Calculated properties

## reaction Ti(CH3CH(CH3)O)4(NH)* → Ti(CH3CH(CH3)O)4* + NH* on N/Ti-terminated TiN(100)
r²SCAN+rVV10//rev-vdW-DF2 results
remark: this method puts whole depositions too far uphill
surface reaction energy ΔE, each adsorbate in its own cell: 0.67 eV

## C-substituted Rh(111) (one host atom replaced in the top layer), C relaxes off the site
rev-vdW-DF2 results
remark: metastable, as the impurity lies lower away from the site
height h of C above the top atoms of the bare surface: -0.90 Å
off-site displacement of C: 1.79 Å
nearest C–Rh separation: 1.95 Å
AIM atomic charge q_C: -0.45 e
maximal displacement magnitude among host atoms: 0.16 Å

## gaseous [MgF2]2, name: magnesium difluoride dimer
ωB97M-V//ωB97X-D3(BJ) results
cation energy change on optimisation from the neutral molecule's geometry: -1.15 eV
change in anion energy upon optimization from the neutral structure (anion rearranges): -0.78 eV

## Si (Fd-3m, #227), ordered substitutional alloy with Ge occupying 1/32 of the Si sites, neutral Si31Ge cell of symmetry I-43m, in tension along [111], other stresses relaxed
DFT (r2SCAN) results
dilatation at 1% applied strain in tension: 0.7 %
dilatation at 2.5% applied strain in tension: 1.7 %
dilatation at 5% applied strain in tension: 3.5 %
dilatation at 7.5% applied strain in tension: 5.3 %
dilatation at 10% applied strain in tension: 7.3 %
dilatation at 12.5% applied strain in tension: 9.5 %

## glassy InGaZnO4, Zn atom (bonded to 5 O; 3.05 Å from the defect) at interstitial H (charge -1; as H on metal; nearest metals Zn at 1.7 Å, In at 1.8 Å, Ga at 2.9 Å, Zn at 3.0 Å and In at 3.2 Å)
DFT (r2SCAN) results
remark: such values missed their lab check; a learned potential made the glass; usually not the lowest form at this charge; includes a lasting rearrangement of the glass
C_Q (e²qQ/h) of ⁶⁷Zn: 15.3 MHz
electric-field-gradient (EFG) asymmetry η: 0.38

## monoclinic HfO2 (P21/c, #14), Y-on-Hf substitution (Y_Hf), charge -1, no free-carrier scattering, averaged over directions
HSE06 (partly with r²SCAN force constants) + T-matrix and Boltzmann transport results
remark: the same calculation in r2SCAN missed its lab check on dopants that give free carriers; the defect's scattering is probably a little low; the host's anharmonic force constants fit less well than usual
lattice thermal conductivity κL (300 K, 1e17 defects/cm³): 13.1 W/m·K
lattice component of the thermal conductivity at 300 K with 1 × 10¹⁸ defects per cm³: 13.0 W/m·K
lattice heat conductivity for 1 × 10¹⁹ defects per cubic centimeter at 300 K: 13.0 W/m·K
κL at 300 K with 1 × 10²⁰ defects/cm³: 12.3 W/m·K
phonon heat conductivity for 1 × 10²¹ defects per cubic centimeter at 300 K: 9.04 W/m·K

## amorphous SiO2 surface with an OH density of 4.1 nm⁻², tricarbonyl(trimethylenemethane)ruthenium adsorbed on a full inhibitor layer of trimethoxy(propyl)silane (bound by Si(nPr)(OMe)3 + H* → SiC5H13O2* + CH4O; 2.8 per nm²), less one molecule per cell,, 1.45 nm² cell, gas at 10 Pa
transition-state theory on r²SCAN+rVV10 results
remark: not checked against measurements; one patch of a glass that a learned potential made; the slab has a lower form; with estimated vibrations
log10 θeq of the intact molecule at 250 °C, neglecting reactions: -6.4

## the Σ97 (978)[11-2] symmetric tilt grain boundary in bcc Mo
DFT (r2SCAN) results
largest cavity radius, center to nearest nucleus: 2.18 Å

## tetragonal ZrSiO4 (I41/amd, #141), Y-on-Zr substitution (Y_Zr)
hybrid DFT (HSE06) results
remark: a lower state may be missing; the host's gap may be too narrow; not checked against measurements
(+/-) CTL above the VBM: 0.40 eV
(+/-) CTL below the CBM: 6.05 eV

## O at an interstitial site in amorphous Ga-Zn oxide (Ga:Zn = 1:5 at. ratio), at a site where it rests at charge 0 as a peroxide ion, with O bonded to Zn at 1.93 Å, Zn at 2.08 Å, and O bonded to Zn at 1.94 Å, Zn at 1.98 Å, Fermi level at the conduction band minimum, against ½O2
DD-PBE0 results
remark: a learned potential made the glass; not checked against measurements, and a related check on crystals missed; one site in one model; includes a lasting rearrangement of the glass
energy required to form the defect in charge state -2: -2.50 eV

## Ru/o-Hf0.5Zr0.5O2/Ru stack in short circuit ((111)-oriented Pca2_1 film, (0001)-oriented metal), 6 cation planes thick, ordered alloy, hcp Ru strained to fit the film, abrupt single-domain model, polarization counted from cubic fluorite, with W in place of all the outermost cations and 1 O added for each outermost cation at its top interface, polarized away from the top interface
LDA on r²SCAN+rVV10 geometries results
remark: not checked against measurements; the film became distorted at an interface
top-contact Schottky barrier for electrons minus that of the stoichiometric contact: -0.03 eV

## O on Se's site in free-standing monolayer MoSSe (Janus 2H)
r²SCAN+rVV10 results
stable charge state at midgap Fermi level: 0.00 e

## Si3N4 with an amorphous structure, one H2 molecule, at one cell's bottleneck, in a ring of 4 Si and 4 N atoms, centred 1.8 Å from the nearest atom of the undisturbed glass, closest contact H to Si 1.87 Å
r²SCAN+rVV10 results
remark: a learned potential made the glass; for the intact gas, which may also react with the glass
distance covered in the barrier-crossing hop: 6.1 Å
greatest start-to-end displacement of an atom of the glass matrix in the activated hop: 0.4 Å
saddle-point energy of that single hop relative to its higher-energy endpoint (lower-precision settings): 1.41 eV
saddle-point energy of that single hop relative to its lower-energy endpoint (lower-precision settings): 2.36 eV

## reaction Si2Cl6* → SiCl2SiCl3* + Cl* on Si-terminated CoSi2(111) precovered with 2.0 Co(Cp) per nm², 1.49 nm² cell
rev-vdW-DF2 results
remark: the barrier may be too low, as DFT didn't follow the whole path
silicon-chlorine distance in the activated complex (bond being broken): 2.62 Å
modulus of the imaginary harmonic frequency of the transition structure on a rigid slab: 108 cm^-1
Bader charge on the adsorbate in the transition state (net): -0.89 e
ZPE(TS) − ZPE(reactant state): -0.06 eV

## bare C54-TiSi2(001), C atom (bonded to 2 H, O and C) of intact adsorbed EtOH, coverage 0.64 per nm²
r²SCAN on r²SCAN+rVV10 geometries results
remark: the thin slab distorts; the surface is metastable, as it has a lower form
Q_Bader of C (ground state): 0.47 e
Q_Bader of C (final state, incl. core-hole charge): -0.61 e
Bader electrons gained by the adsorbate upon core-hole creation (overestimates the charge transfer): 0.47

## the aqueous cleavage of the Si-Si bond of SiH2(OH)-Si(OH)3 (a cluster model of silicon) by HF, 3 further explicit waters, etchant at 1 mol/L, associative path
ωB97M-V/SMD//B3LYP-D4 results
remark: this method missed its lab check
reactant-complex free energy at 25 °C, referenced to the free reactants: 14.5 kJ/mol
first transition-state Gibbs energy referenced to infinitely separated reactants (silicon–fluorine bond formation and 2 hydrogen transfers, 25 °C): 78.2 kJ/mol
relative Gibbs energy of intermediate 1 (adduct, 25 °C, separated reactants = 0): 48.5 kJ/mol
ΔG_TS2 (Si-Si breaking, T = 25 °C, relative to the free reactants): 82.5 kJ/mol
Gibbs free energy change at 25 °C from the separated reactants to the second intermediate, with the bond broken and a new group bonded to the central atom: 69.3 kJ/mol
free energy of the product complex with respect to the isolated reactants at 25 °C: -122.2 kJ/mol

## the gas-phase dissociative electron attachment e⁻ + GeF2(OH)2 → GeF2(OH)⁻ + OH
B2GP-PLYP-D3(BJ)//ωB97X-D3(BJ) results
remark: not checked against measurements
thermochemical threshold at 0 K: 1.15 eV

## gas-phase reaction HiPr-amd → CH3CH(CH3)NC(CH3)NC(CH3)CH3 + H2, HiPr-amd: N,N'-diisopropylacetamidine
transition-state theory on ωB97M-V//PBE0-D3(BJ) with Lindemann falloff results
remark: this method missed its lab check on main-group rates
log10 of the rate coefficient in s⁻¹ at 300 °C with N2 as bath gas at 100 Pa: -8.3

## gas-phase dissociative ionization e⁻ + AsH(NHMe)2 → As(NHMe)2 + H⁺ + 2 e⁻
r²SCAN-D4//ωB97X-D3(BJ) results
remark: not checked against measurements
thermochemical threshold at 0 K: 16.43 eV

## clean Si0.5Ge0.5(001)-(2×1) surface, pseudomorphically strained to Si (−2.0% strain), reaction Si2H6(g) → Si2H5* + H* (dissociative adsorption) at the two atoms of one dimer (bare Si and bare Si), 2.36 nm² cell
rev-vdW-DF2//r²SCAN+rVV10 results
remark: r2SCAN+rVV10 missed its lab check on barriers; one random arrangement of the alloy
activation energy from the adsorbed state: 0.23 eV
ETS − E(separated reactants): -0.29 eV
reverse reaction barrier: 1.95 eV
overall energy barrier (largest rise from any state to a later one): 0.23 eV

## the gas-phase dissociative ionization e⁻ + Hf(NEt2)4 → Hf(NEt2)3⁺ (rearranged) + NEt2 + 2 e⁻
ωB97M-V//ωB97X-D3(BJ) results
remark: not checked against measurements
thermochemical threshold at 0 K: 8.75 eV

## gas-phase electron-impact dissociative ionization (CF3)2CHOH + e⁻ → H⁺ + (CF3)2COH + 2e⁻, parent molecule: hexafluoroisopropanol
CCSD(T)//ωB97X-D3(BJ) results
thermochemical threshold at 0 K: 17.73 eV

## amorphous In-Zn oxide (In:Zn = 1:1), Zn atom (bonded to 3 O; to 4 O without the defect; 3.21 Å from the defect) at interstitial H (charge -1; as a hydroxyl; nearest metals Zn at 2.2 Å, Zn at 2.4 Å, In at 2.6 Å, In at 2.6 Å and In at 2.7 Å)
DFT (r2SCAN) results
remark: not checked against measurements; a learned potential made the glass; metals trap two of the electrons, and in HSE06 such forms are almost never as stable as charge +1; includes a lasting rearrangement of the glass; without the cell's charged background, about 0.2 eV higher per unit of positive charge; with the core hole its sign may differ
initial-state zinc 1s core-electron binding energy minus its mean value in the film without defects: 0.91 eV
initial-state Zn 1s core-level shift (CLS) from the same atom's binding energy in the pristine structure: 0.85 eV

## CH3CH2O adsorbed on the Ru(0001) surface at an ethylbenzene precoverage of 1.3 nm⁻², 1.59 nm² cell, PhEt: ethylbenzene
rev-vdW-DF2 results
shortest adsorbate-to-substrate O–Ru bond distance: 2.16 Å
C-H bond length of the adsorbed species: 1.10 Å
length of the C–C bond in the adsorbed state: 1.51 Å
C-O bond length of the adsorbed species: 1.44 Å